{"formula": "amorphous indium gallium oxide with an atomic In:Ga ratio of 1:5", "case": "Ga atom (bonded to 4 O; 3.92 Å from the defect) at an O vacancy with one H 2.9 Å away (charge -1; as H on metal; the missing O was bonded to 4 Ga; the metals nearest to the vacant site are Ga at 1.4 Å, Ga at 1.5 Å, Ga at 2.4 Å, Ga at 3.5 Å and Ga at 3.8 Å)", "xc": "r2SCAN", "remark": "such values missed their lab check; a learned potential made the glass; metals trap two of the electrons, and in HSE06 such forms are almost never as stable as charge +1", "quadrupole coupling C_Q of ⁷¹Ga [MHz]": 22.7, "field-gradient asymmetry η": 0.76}
{"formula": "amorphous gallium zinc oxide with an atomic Ga:Zn ratio of 5:1", "case": "Ga atom (with a share of the trapped electrons; neighbours O at 1.92, 1.93 and 1.99 Å; nearest metal Ga at 2.53 Å; 1.47 Å from the defect) at an O vacancy (charge 0; the missing O was bonded to 3 Ga; nearest metals Ga at 1.5 Å, Ga at 1.6 Å, Ga at 2.3 Å, Ga at 3.4 Å and Ga at 3.4 Å)", "xc": "LAK on r²SCAN geometries", "remark": "such values missed their lab check; a learned potential made the glass", "quadrupole coupling C_Q of ⁷¹Ga [MHz]": 27.5, "field-gradient asymmetry η": 0.82}